Calculated properties

1. α-cristobalite SiO2(101) with 4.9 single silanols per nm², C atom (in C4H12NO3Si; bonded to 3 H and Si) of the adsorbed product of the step O-SiMe2(NMe2)* + O3 → O-SiMe(NMe2)(CH2-OOOH)* (earlier: SiMe2(NMe2)2 binds at O-H and loses NMe2 as HNMe2), coverage 0.61 per nm²: PBEsol ΔSCF on r2SCAN+rVV10 geometries (remark: its lab check passed, but had no case like this; the product may have lower forms) C 1s BE (vs. E_vac of the adsorbate-free surface, one-point calibration to experiment) 290.15 eV